{"compound": "TiSiGe", "space_group": "P2/c", "method": "r2SCAN", "E_form [eV per atom]": -0.4}
{"compound": "AgAl", "space_group": "P-6m2", "system": "(11-20) surface plane, 8.9 Å thick", "method": "PBE+D3(BJ)", "remark": "doubtful: it includes the strain energy of another functional's geometry", "surface energy σ [J/m^2]": 1.3}
{"compound": "Be2CdZnTe2Se2", "space_group": "Cm", "method": "PBEsol", "arithmetic mean of the Voigt and Reuss shear moduli [GPa]": 29.04, "modulus of elasticity (Hill average) [GPa]": 74.72, "maximum zone-centre phonon frequency ω_max of the modelled cell [cm⁻¹]": 483.6, "energy relative to the composition-weighted average of Be2CdZnTe4 and Be2CdZnSe4 in their Cm forms [meV/atom]": 24.75}
{"compound": "NbCrAlC", "space_group": "P-6m2", "method": "PBEsol", "E_form [eV per atom]": -0.4}
{"compound": "4H-Cu", "system": "(0001) surface plane, 6.3 Å thick", "method": "PBE", "work function φ [eV]": 4.7, "expt.": "Cu (Fm-3m): work function 4.5 eV (approximate value)"}
{"compound": "Ge4H", "system": "sheet, with Br for the outermost H", "method": "HSE06", "ionization potential (IP) [eV]": 5.9}
{"compound": "ZrSnS4", "space_group": "Imma", "method": "r2SCAN", "E_form [eV per atom]": -1.1}
{"compound": "SnSb2Te4", "space_group": "R-3m", "system": "two-dimensional (2D) nanosheet, 2L", "method": "LDA (VWN)", "calculated band-gap energy [eV]": 0.3}
{"compound": "hexagonal CdSe", "system": "(10-10) surface plane, 3.8 Å thick", "method": "r2SCAN", "surface energy σ [J/m^2]": 0.3}
{"compound": "tetragonal ZrO2", "system": "(100) surface plane, 9.0 Å thick", "method": "PBE", "EA [eV]": 2.1, "expt.": "ZrO2 (phase not stated): electron affinity 2.4 eV"}
{"compound": "CaCo2As2", "space_group": "I4/mmm", "system": "(101) surface plane, 7.4 Å thick", "method": "PBEsol", "surface energy σ [J/m^2]": 1.2}
{"compound": "CuSn4", "space_group": "Ccce", "system": "(110) surface plane, 5.6 Å thick", "method": "r2SCAN+SOC", "remark": "doubtful", "mean density of states in a window of roughly ±0.2 eV centred on EF [states/eV per atom]": 0.373}
{"compound": "GeHf5N8", "space_group": "Pm", "system": "neutral N vacancy (site 8 of 8), calculated in a cell of 28 atoms", "method": "PBEsol", "remark": "doubtful", "total magnetization of the cell [μB]": 0.332, "largest on-site spin moment [μB]": 0.047}
{"compound": "A15 Ti3Ir", "system": "Ti-site Hf, 4.17% Hf doping", "method": "PBEsol", "lattice parameter along the a axis [Å]": 4.968, "average distance from the impurity site to the 14 nearest atoms [Å]": 2.921, "volumetric strain based on volume per atom [%]": 0.979}
{"compound": "Ga2S3", "space_group": "Imm2", "system": "(100) surface plane, 3.6 Å thick", "method": "LDA", "ionization potential (IP) [eV]": 6.4}
{"compound": "HfTiO4", "space_group": "P-421m", "system": "(001) surface plane, 18.5 Å thick", "method": "revPBE", "remark": "doubtful: it includes the strain energy of another functional's geometry", "surface energy σ [J/m^2]": 1.6}